DFT results

Task: estimate the LDA result for wz-AlN with Si and compensating vacancies on 6.25% and 2.08% of the cation lattice sites, respectively ((0001) film at +3% biaxial strain, one quasi-random Al44Si3N48 cell, single domain) (remark: not checked against measurements).
Answer: piezoelectric stress coefficient e33 2.35 C/m², piezoelectric stress coefficient e31 -0.51 C/m², piezoelectric stress coefficient e15 -0.17 C/m² and substrate-clamped piezoelectric coefficient (e31,f) -1.45 C/m²